We ran r²SCAN on Ba1 Mg1 Zn2 [R3m] and found that its enthalpy of formation is -0.15 eV/atom.
When Ba2 Ge1 Pb1 S8 Sr2 [Pm] is calculated with PET-OMAD-S+D3(BJ) (machine-learned potential), the enthalpy of formation is -1.49 eV/atom.
When ZrTiSe4 [P2/m] is calculated with optPBE-vdW (remark: doubtful: it includes the strain energy of another functional's geometry), the enthalpy of formation is -1.25 eV/atom.
We ran SevenNet-0 (machine-learned potential) on B2 Ga1 Lu1 O6 [R-3] and found that its enthalpy of formation is -2.68 eV/atom.
When Br2 Ge1 I2 Rb2 [I4/mmm] is calculated with WC, the enthalpy of formation is -1.54 eV/atom.
We ran BEEF-vdW on CaBiSeS [R3m] and found that its enthalpy of formation is -0.99 eV/atom.
We ran PET-OMat-S (machine-learned potential) on In1 Li2 Pt1 [F-43m] and found that its enthalpy of formation is -0.59 eV/atom.
When Br3 Li1 Na2 O3 W1 [R3] is calculated with revTPSS (remark: doubtful: it includes the strain energy of another functional's geometry), the enthalpy of formation is -1.65 eV/atom.
When H1 Mg1 P1 Ra1 [P3m1] is calculated with PET-MAD-S 1.6 (machine-learned potential), the enthalpy of formation is -0.82 eV/atom.
We ran LDA on N1 O2 Sc1 Ti1 [Imma] (remark: doubtful: it includes the strain energy of another functional's geometry) and found that its enthalpy of formation is -2.84 eV/atom.
When Mg3 Ni4 Sr2 Zn3 [Cmmm] is calculated with OFR2, the enthalpy of formation is -0.12 eV/atom.
We ran PBEsol on Co2 In1 [C2/m] and found that its enthalpy of formation is 0.20 eV/atom.
We ran r2SCAN+SOC on Au1 P2 Sn4 [C2/m] (remark: doubtful: it includes the strain energy of another functional's geometry) and found that its enthalpy of formation is -0.01 eV/atom.
When Co2 Fe1 N1 Pt1 [P4/mmm] is calculated with HSE06 (remark: doubtful: it includes the strain energy of another functional's geometry), the enthalpy of formation is -0.25 eV/atom.
When Ge1 P3 Zr2 [P-4m2] is calculated with LDA (remark: doubtful: it includes the strain energy of another functional's geometry), the enthalpy of formation is -1.00 eV/atom.
We ran r2SCAN+D3(BJ) on C2H8ClNOPb [P-1] and found that its enthalpy of formation is -0.15 eV/atom.
When GaSe [I4/mmm] is calculated with RPA@r2SCAN, the enthalpy of formation is -0.46 eV/atom. As measured, GaSe (phase not stated) has a formation enthalpy of -146.4 kJ/mol (298 K).
We ran PET-OMat-S (machine-learned potential) on Pb5 Se4 Te1 [P-6m2] and found that its enthalpy of formation is -0.45 eV/atom.
When Hg2 S1 Sn1 Te2 [P3m1] is calculated with r²SCAN, the enthalpy of formation is -0.19 eV/atom.
We ran SCAN on C6 Si5 Ta1 [P-4m2] (remark: doubtful: it includes the strain energy of another functional's geometry) and found that its enthalpy of formation is -0.15 eV/atom.
When In4Pd6SnPb [C2/m] is calculated with HSE06, the enthalpy of formation is -0.62 eV/atom.
We ran PBEsol on Ca1 Pb2 Se1 Te2 [Immm] and found that its enthalpy of formation is -0.85 eV/atom.
When HfTaCr2C4 [R-3m] is calculated with PBEsol, the enthalpy of formation is -0.31 eV/atom.
When Nb2 S2 Se4 W1 [P3m1] is calculated with HSE06+D3(BJ) (remark: doubtful: it includes the strain energy of another functional's geometry), the enthalpy of formation is -0.89 eV/atom.
When F6 Hf1 Ti1 [Fm-3m] is calculated with r²SCAN, the enthalpy of formation is -3.75 eV/atom.
When Ca3 O1 Si1 [Imma] is calculated with WC (remark: doubtful: it includes the strain energy of another functional's geometry), the enthalpy of formation is -1.55 eV/atom.
We ran LDA on Ga1 Ru2 Sc3 [P4/mmm] (remark: doubtful: it includes the strain energy of another functional's geometry) and found that its enthalpy of formation is -0.63 eV/atom.
When Co6 Mo1 Nb1 [P4/mmm] is calculated with OFR2 (remark: doubtful: it includes the strain energy of another functional's geometry), the enthalpy of formation is -0.04 eV/atom.
When Cd1 Pd5 Sb1 [P4/mmm] is calculated with PBEsol, the enthalpy of formation is -0.36 eV/atom.
When Ag1 B2 F8 Ni1 [P-3m1] is calculated with PBEsol, the enthalpy of formation is -2.10 eV/atom.
When InNbH5 [Imma] is calculated with PBEsol, the enthalpy of formation is 0.27 eV/atom.
We ran PBEsol on Co1 Cu3 Fe2 [Pm] and found that its enthalpy of formation is 0.16 eV/atom.